Calculated properties

Formula, Space group, System, Functional, Result
ordered Ga₀.₇₅Al₀.₂₅P₀.₂₅Sb₀.₇₅, No. 8, "biaxial ε_∥ = +1%, (010) plane", B1WC, computed E_gap 0.7 eV
BiLa₂Sb, No. 123, -, PET-OMat-S (machine-learned potential), bulk modulus K 48 GPa
PtTiCuAl, P42/mmc, -, optPBE-vdW, computed E_gap 0.0 eV
SnPbSSe, No. 160, uniaxial [11̄00] strain of +0.8%, DFT-LDA, elastic strain energy 0.304 meV/atom; uniaxial tensile stress (negative in compression) 0.496 GPa